Calculated properties

When an isolated pair of neutral Rb and I atoms (lowest electronic state found, head-on collision, by centre-of-mass energy) is calculated with scalar-relativistic PBE0 (remark: not checked against measurements), the minimum approach distance at an energy of 1000 eV is 0.698 Å and the minimum approach distance at an energy of 3000 eV is 0.4897 Å.
We ran scalar-relativistic ωB97M-V on the rhodium–silver neutral-atom pair in isolation (b = 0 trajectory on the lowest electronic state found, as a function of relative translational energy) (remark: not checked against measurements) and found that its minimum approach distance at an energy of 1 eV is 2.008 Å, its minimum approach distance at an energy of 3 eV is 1.895 Å, its minimum approach distance at an energy of 10 eV is 1.687 Å, its minimum approach distance at an energy of 30 eV is 1.450 Å, its minimum approach distance at an energy of 100 eV is 1.176 Å and its minimum approach distance at an energy of 300 eV is 0.929 Å.
We ran scalar-relativistic CCSD(T) on the rubidium–tungsten neutral-atom pair in isolation (b = 0 trajectory on the lowest electronic state found, as a function of relative translational energy) (remark: not checked against measurements) and found that its minimum approach distance at an energy of 300 eV is 0.939 Å and its minimum approach distance at an energy of 1000 eV is 0.691 Å.
We ran scalar-relativistic MP2 on the tin–thallium neutral-atom pair in isolation (b = 0 trajectory on the lowest electronic state found, as a function of relative translational energy) (remark: not checked against measurements) and found that its minimum approach distance at an energy of 300 eV is 1.034 Å.
We ran scalar-relativistic Hartree-Fock on the potassium–bromine neutral-atom pair in isolation (b = 0 trajectory on the lowest electronic state found, as a function of relative translational energy) (remark: not checked against measurements) and found that its minimum approach distance at an energy of 1 eV is 2.078 Å, its minimum approach distance at an energy of 3 eV is 1.969 Å, its minimum approach distance at an energy of 10 eV is 1.740 Å, its minimum approach distance at an energy of 30 eV is 1.421 Å, its minimum approach distance at an energy of 100 eV is 1.074 Å and its minimum approach distance at an energy of 300 eV is 0.793 Å.
We ran scalar-relativistic r²SCAN on the xenon–lanthanum neutral-atom pair in isolation (b = 0 trajectory on the lowest electronic state found, as a function of relative translational energy) (remark: not checked against measurements) and found that its minimum approach distance at an energy of 300 eV is 1.038 Å, its minimum approach distance at an energy of 1000 eV is 0.752 Å and its minimum approach distance at an energy of 3000 eV is 0.538 Å.
When the osmium–bismuth neutral-atom pair in isolation (b = 0 trajectory on the lowest electronic state found, as a function of relative translational energy) is calculated with scalar-relativistic LDA (remark: not checked against measurements), the minimum approach distance at an energy of 300 eV is 1.047 Å, the minimum approach distance at an energy of 1000 eV is 0.795 Å and the minimum approach distance at an energy of 3000 eV is 0.598 Å.
We ran scalar-relativistic Hartree-Fock on an isolated pair of neutral B and Al atoms (lowest electronic state found, head-on collision, by centre-of-mass energy) (remark: not checked against measurements) and found that its minimum approach distance at an energy of 1000 eV is 0.2595 Å and its minimum approach distance at an energy of 3000 eV is 0.1389 Å.
We ran scalar-relativistic ωB97M-V on the indium–mercury neutral-atom pair in isolation (b = 0 trajectory on the lowest electronic state found, as a function of relative translational energy) (remark: not checked against measurements) and found that its minimum approach distance at an energy of 1000 eV is 0.764 Å and its minimum approach distance at an energy of 3000 eV is 0.562 Å.
When an isolated pair of neutral Ar and K atoms (lowest electronic state found, head-on collision, by centre-of-mass energy) is calculated with scalar-relativistic CCSD(T) (remark: not checked against measurements), the minimum approach distance at an energy of 1 eV is 2.389 Å, the minimum approach distance at an energy of 3 eV is 2.079 Å, the minimum approach distance at an energy of 10 eV is 1.728 Å, the minimum approach distance at an energy of 30 eV is 1.379 Å, the minimum approach distance at an energy of 100 eV is 0.991 Å and the minimum approach distance at an energy of 300 eV is 0.725 Å.
When the rhodium–tantalum neutral-atom pair in isolation (b = 0 trajectory on the lowest electronic state found, as a function of relative translational energy) is calculated with scalar-relativistic CCSD(T) (remark: not checked against measurements; less sure, as one determinant describes the pair poorly), the minimum approach distance at an energy of 1000 eV is 0.716 Å.
We ran scalar-relativistic MP2 on the yttrium–xenon neutral-atom pair in isolation (b = 0 trajectory on the lowest electronic state found, as a function of relative translational energy) (remark: not checked against measurements; less sure, as one determinant describes the pair poorly) and found that its minimum approach distance at an energy of 10 eV is 1.985 Å.
When the carbon–manganese neutral-atom pair in isolation (b = 0 trajectory on the lowest electronic state found, as a function of relative translational energy) is calculated with scalar-relativistic r²SCAN (remark: not checked against measurements), the minimum approach distance at an energy of 1000 eV is 0.3326 Å and the minimum approach distance at an energy of 3000 eV is 0.2054 Å.
When the helium–sodium neutral-atom pair in isolation (b = 0 trajectory on the lowest electronic state found, as a function of relative translational energy) is calculated with scalar-relativistic LDA (remark: not checked against measurements), the minimum approach distance at an energy of 1000 eV is 0.146 Å and the minimum approach distance at an energy of 3000 eV is 0.0699 Å.
We ran scalar-relativistic MP2 on an isolated pair of neutral Ar and Fe atoms (lowest electronic state found, head-on collision, by centre-of-mass energy) (remark: not checked against measurements) and found that its minimum approach distance at an energy of 3 eV is 1.824 Å, its minimum approach distance at an energy of 30 eV is 1.192 Å, its minimum approach distance at an energy of 100 eV is 0.902 Å, its minimum approach distance at an energy of 300 eV is 0.693 Å, its minimum approach distance at an energy of 1000 eV is 0.4835 Å and its minimum approach distance at an energy of 3000 eV is 0.3241 Å.
When the lithium–hafnium neutral-atom pair in isolation (b = 0 trajectory on the lowest electronic state found, as a function of relative translational energy) is calculated with scalar-relativistic r²SCAN (remark: not checked against measurements), the minimum approach distance at an energy of 300 eV is 0.529 Å, the minimum approach distance at an energy of 1000 eV is 0.3453 Å and the minimum approach distance at an energy of 3000 eV is 0.2175 Å.
We ran scalar-relativistic Hartree-Fock on the manganese–nickel neutral-atom pair in isolation (b = 0 trajectory on the lowest electronic state found, as a function of relative translational energy) (remark: not checked against measurements) and found that its minimum approach distance at an energy of 3 eV is 1.995 Å, its minimum approach distance at an energy of 10 eV is 1.564 Å, its minimum approach distance at an energy of 30 eV is 1.235 Å, its minimum approach distance at an energy of 100 eV is 0.936 Å, its minimum approach distance at an energy of 300 eV is 0.714 Å and its minimum approach distance at an energy of 1000 eV is 0.519 Å.
When the boron–bismuth neutral-atom pair in isolation (b = 0 trajectory on the lowest electronic state found, as a function of relative translational energy) is calculated with scalar-relativistic ωB97M-V (remark: not checked against measurements; lacks spin-orbit coupling, which matters here), the minimum approach distance at an energy of 1 eV is 1.658 Å, the minimum approach distance at an energy of 3 eV is 1.557 Å, the minimum approach distance at an energy of 10 eV is 1.376 Å, the minimum approach distance at an energy of 30 eV is 1.151 Å and the minimum approach distance at an energy of 100 eV is 0.881 Å.
We ran scalar-relativistic r²SCAN on an isolated pair of neutral Sc and Lu atoms (lowest electronic state found, head-on collision, by centre-of-mass energy) (remark: not checked against measurements) and found that its minimum approach distance at an energy of 1000 eV is 0.606 Å and its minimum approach distance at an energy of 3000 eV is 0.4342 Å.
We ran scalar-relativistic MP2 on the hafnium–bismuth neutral-atom pair in isolation (b = 0 trajectory on the lowest electronic state found, as a function of relative translational energy) (remark: not checked against measurements; lacks spin-orbit coupling, which matters here) and found that its minimum approach distance at an energy of 1 eV is 2.081 Å, its minimum approach distance at an energy of 3 eV is 2.000 Å, its minimum approach distance at an energy of 10 eV is 1.826 Å, its minimum approach distance at an energy of 30 eV is 1.589 Å and its minimum approach distance at an energy of 100 eV is 1.294 Å.
When the neon–rhenium neutral-atom pair in isolation (b = 0 trajectory on the lowest electronic state found, as a function of relative translational energy) is calculated with scalar-relativistic PBE0 (remark: not checked against measurements), the minimum approach distance at an energy of 300 eV is 0.721 Å, the minimum approach distance at an energy of 1000 eV is 0.515 Å and the minimum approach distance at an energy of 3000 eV is 0.3523 Å.
When the zinc–lanthanum neutral-atom pair in isolation (b = 0 trajectory on the lowest electronic state found, as a function of relative translational energy) is calculated with scalar-relativistic LDA (remark: not checked against measurements), the minimum approach distance at an energy of 1 eV is 2.132 Å, the minimum approach distance at an energy of 3 eV is 1.958 Å, the minimum approach distance at an energy of 10 eV is 1.687 Å, the minimum approach distance at an energy of 30 eV is 1.412 Å, the minimum approach distance at an energy of 100 eV is 1.116 Å and the minimum approach distance at an energy of 300 eV is 0.879 Å.
When the carbon–chlorine neutral-atom pair in isolation (b = 0 trajectory on the lowest electronic state found, as a function of relative translational energy) is calculated with scalar-relativistic LDA (remark: not checked against measurements), the minimum approach distance at an energy of 1 eV is 1.197 Å, the minimum approach distance at an energy of 3 eV is 1.158 Å, the minimum approach distance at an energy of 10 eV is 1.065 Å, the minimum approach distance at an energy of 30 eV is 0.926 Å, the minimum approach distance at an energy of 100 eV is 0.722 Å and the minimum approach distance at an energy of 300 eV is 0.4921 Å.
We ran scalar-relativistic PBE0 on the beryllium–fluorine neutral-atom pair in isolation (b = 0 trajectory on the lowest electronic state found, as a function of relative translational energy) (remark: not checked against measurements) and found that its minimum approach distance at an energy of 1 eV is 0.962 Å, its minimum approach distance at an energy of 3 eV is 0.930 Å, its minimum approach distance at an energy of 10 eV is 0.849 Å, its minimum approach distance at an energy of 30 eV is 0.724 Å, its minimum approach distance at an energy of 100 eV is 0.536 Å and its minimum approach distance at an energy of 300 eV is 0.3342 Å.